RPA@r²SCAN predicts that monoclinic B₂Al₂NAsP₂ in C2, no. 5 has a formation enthalpy of -0.46 eV atom⁻¹. r2SCAN gives B20 RuGe ((111) plane strained biaxially by +0.75%) a lattice parameter a of 4.871 angstrom, a mass density of 9.982 g/cc, an average nearest-neighbor distance of 2.452 angstrom, a shortest Ru–X distance (X in the first shell) of 2.440 angstrom, a longest center-to-vertex distance in the Ru coordination polyhedron of 2.995 angstrom and a (111) out-of-plane strain of -0.441 %. Experiment gives unstrained RuGe (cubic, P213) a = 4.85 Å. HSE06 predicts that trigonal NaInSnF₆ in P312, no. 149 ((0001) plane strained biaxially by +1%) has a lattice parameter a of 5.907 angstrom, a c-axis length of 5.705 angstrom, a mass density of 3.569 g/cc, an average nearest-neighbor distance of 2.115 angstrom, a shortest Na–X distance (X in the first shell) of 2.353 angstrom and a longest center-to-vertex distance in the Na coordination polyhedron of 2.353 angstrom. r2SCAN predicts that tetragonal La₃LuCu₄O₄ in I4mm, no. 107 has a mass density of 6.679 g/cc, an average nearest-neighbor distance of 2.421 angstrom, a lattice parameter a of 5.499 angstrom, a c-axis length of 14.96 angstrom and an average of the 5 shortest interatomic distances from the Cu site of 2.848 angstrom. r2SCAN gives K2NiF4-type Rb₂MgF₄ a calculated E_gap of 7.32 eV. SCAN gives rhombohedral AgRhS₂ in R3̄m, no. 166 a conduction-band effective mass of 0.31 m₀. LDA predicts that Ti3TaAl4 in C2/m has a N(E) within ~0.2 eV of E_F of 0.734 states/eV per atom. r²SCAN+D3(BJ) gives monoclinic ordered HfS₀.₅Se₁.₅ in Pm, no. 6 a directional harmonic mean hole mass ⟨1/m_h*⟩⁻¹ of 0.291 m₀.